DFT results

When the B_{Al} defect (site 1 of 3) in ordered In0.375Ga0.25Al0.375As [Cm] (1 in 9) is calculated with r²SCAN+D3(BJ), the substitution energy is 2.01 eV.

When the Ag_{V} defect in D022 vanadium trialuminide (1 in 9) is calculated with LDA (remark: doubtful: it includes the strain energy of another functional's geometry), the substitution energy is 1.92 eV.

When the Pb_{Sb} defect in half-Heusler ZrRuSb (1 in 8) is calculated with r²SCAN+SOC, the substitution energy is 1.53 eV.

We ran LDA on the Ga_{Zn} defect in stannite CuZn2InS4 [I-42m] (1 in 8) (remark: doubtful: it includes the strain energy of another functional's geometry) and found that its substitution energy is 1.30 eV.

We ran rMS-RPBEl on Ga substituting for Si in Pt5AgSi [P4/mmm] (1 in 4) (remark: doubtful: it includes the strain energy of another functional's geometry) and found that its substitution energy is 1.22 eV.

When In substituting for Sn in Cd2Sn2PSb3 [C2] (1 in 8) is calculated with r²SCAN+rVV10, the substitution energy is -0.01 eV.

When the Bi_{Sb} defect in Sc4CSb2 [I4/mmm] (1 in 10) is calculated with BEEF-vdW (remark: doubtful: it includes the strain energy of another functional's geometry), the substitution energy is 0.59 eV.

We ran PET-MAD-S 1.6 (machine-learned potential) on the Y_{La} defect in Ca-La-Pd compound Ca3LaPd4 [P4/mmm] (1 in 4) and found that its substitution energy is -0.26 eV.

We ran PET-OMat-S (machine-learned potential) on the Sn_{Ge} defect in beta-NaFeO2-type zinc germanium nitride (1 in 8) and found that its substitution energy is 1.16 eV.

We ran r²SCAN on the Ga_{In} defect in indium tin oxide (In2SnO5) [Cmcm] (1 in 8) and found that its substitution energy is -0.25 eV.

When the Cd_{In} defect in Ca-Zn-In compound CaZnIn [Pnma] (1 in 8) is calculated with GAM (remark: doubtful: it includes the strain energy of another functional's geometry), the substitution energy is 0.14 eV.

We ran MACE-MPA-0 (machine-learned potential) on the Te_{S} defect in Sc4PSe2S [P2/m] (1 in 4) and found that its substitution energy is 1.93 eV.

We ran r²SCAN on the Pb_{Al} defect (next to 1 Au and 3 Ge) in calcium gold aluminum germanide (CaAuAl4Ge2) [R-3m] (1 in 16) and found that its substitution energy is 1.39 eV.

We ran PBEsol on the S_{Se} defect in In2GaTe2Se [C2] (1 in 5) and found that its substitution energy is 0.04 eV.

We ran r²SCAN on the Mg_{Ag} defect in Pt-Ag-In compound Pt6AgIn [P4/mmm] (1 in 4) and found that its substitution energy is -2.43 eV.

We ran SOGGA on the Sn_{P} defect (site 2 of 6) in GaB2P3 [Cm] (1 in 12) (remark: doubtful: it includes the strain energy of another functional's geometry) and found that its substitution energy is 2.07 eV.

When the Al_{Hg} defect (site 4 of 4) in mercury zinc telluride (Hg4Zn3Te7) [Cm] (1 in 12) is calculated with LDA (remark: doubtful: it includes the strain energy of another functional's geometry), the substitution energy is -0.10 eV.

We ran PBEsol on the In_{Sn} defect (site 2 of 8) in Sn8Si7C [Cm] (1 in 24) (remark: doubtful) and found that its substitution energy is 0.33 eV.

When the Br_{Te} defect (site 2 of 2) in ordered Cs0.5K0.5NaTe [P4mm] (1 in 8) is calculated with SCAN (remark: doubtful: it includes the strain energy of another functional's geometry), the substitution energy is 0.41 eV.

We ran WC on V substituting for W in Al2WO6 [P42/mnm] (1 in 4) (remark: doubtful: it includes the strain energy of another functional's geometry) and found that its substitution energy is 1.97 eV.

When the Sb_{S} defect in rhodium tin sulfide (RhSnS) [P-1] (1 in 12) is calculated with PET-MAD-S 1.6 (machine-learned potential), the substitution energy is 0.84 eV.

When the Sb_{V} defect in strontium vanadium oxide (SrVO3) [P2_1/m] (1 in 6) is calculated with r²SCAN, the substitution energy is 4.65 eV.

When the Si_{As} defect in TaNbCAs [P-3m1] (1 in 8) is calculated with HSE06, the substitution energy is 0.56 eV.

We ran r²SCAN+D3(BJ) on the As_{Te} defect (site 2 of 4) in ordered Hf0.5Ti0.5Te2 [P-3m1] (1 in 24) and found that its substitution energy is 0.75 eV.

We ran r²SCAN+SOC on the Zn_{Ag} defect in Au-Ag-Bi compound Au3Ag2Bi3 [P6_3/mcm] (1 in 8) (remark: doubtful: it includes the strain energy of another functional's geometry) and found that its substitution energy is 0.06 eV.

When the Zr_{Al} defect in rhombohedral perovskite BiAlO3 (1 in 8) is calculated with HSE06 (remark: doubtful: it includes the strain energy of another functional's geometry), the substitution energy is 0.76 eV.

We ran LDA on the Cl_{Te} defect (site 6 of 8) in ordered Cd0.375Zn0.625Te [Cm] (1 in 24) (remark: doubtful: it includes the strain energy of another functional's geometry) and found that its substitution energy is 0.03 eV.

We ran HSE06 on Cl substituting for S in Ag2CuSbS4 [I-42m] (1 in 16) and found that its substitution energy is -0.18 eV.

We ran HSE06 on the B_{Ga} defect (site 1 of 3) in ordered Sc0.25In0.375Ga0.375N [P3m1] (1 in 12) (remark: doubtful: the cell isn't fully relaxed) and found that its substitution energy is 1.04 eV.

When Si substituting for O (site 5 of 5) in Y2GeO5 [C2/c] (1 in 20) is calculated with LDA (remark: doubtful: it includes the strain energy of another functional's geometry), the substitution energy is 7.33 eV.

When the Co_{Pt} defect in platinum silver fluoride (PtAgF4) [Fmmm] (1 in 4) is calculated with r²SCAN (remark: doubtful: it includes the strain energy of another functional's geometry), the substitution energy is -2.55 eV.

We ran r²SCAN+rVV10 on the Co_{Pt} defect in francium platinum hydride (Fr2PtH2) [I4/mmm] (1 in 5) and found that its substitution energy is 2.65 eV.